Simulation summary

At the r2SCAN+rVV10 level, CaCd2Te3 [Cc] shows a r2SCAN phonon thermal conductivity in the a direction at room temperature from Boltzmann transport theory of 0.90 W m⁻¹ K⁻¹, a phonon thermal conductivity along b at room temperature from r²SCAN Boltzmann transport calculations of 0.87 W m⁻¹ K⁻¹, a r2SCAN BTE lattice thermal conductivity along c at room temperature of 0.94 W m⁻¹ K⁻¹, a phonon mean-free-path at a normalised accumulated thermal conductivity of 0.5 at room temperature (Peierls–Boltzmann equation, r²SCAN) of 14.6 nm, a mean κ_lat at room temperature with no phonon–isotope scattering (r2SCAN phonon BTE) of 0.91 W m⁻¹ K⁻¹ and a proportion of heat-carrying phonon scattering due to four-phonon interactions in an r2SCAN BTE calculation at room temperature of 26.6 %.